With transition-state theory on rev-vdW-DF2//r²SCAN+rVV10 (no better than guessing on published processes), we obtain for the initial uptake of bis(tert-butylimido)bis(dimethylamido)molybdenum after the inhibitor butanal (100 Pa; a full layer wherever it stays) on adsorbate-free TiN(100) paired with non-crystalline SiO₂ bearing 4.1 OH per square nanometre (at 10 Pa precursor) (remark: this method missed its lab check on sticking probabilities; first steps on ideal surfaces, not a film's selectivity; one patch of a glass that a learned potential made; the slab has a lower form; this approach missed its lab check on selectivity; uptake on SiO2 may be too high; uptake on TiN(100) is rough) a log10(rate on TiN(100) / rate on SiO₂) at 150 °C of -62.8, a log10(rate on TiN(100) / rate on SiO₂) at 250 °C of -52.9 and a log10(rate on TiN(100) / rate on SiO₂) at 350 °C of -46.2.